Simulation summary

| formula | space group | case | functional | hole mass (harmonic mean over directions) [m_e] |
|---|---|---|---|---|
| Hf3PtS8 | P2/m, No. 10 | sheet, 2-layer | rVV10 | 0.491 |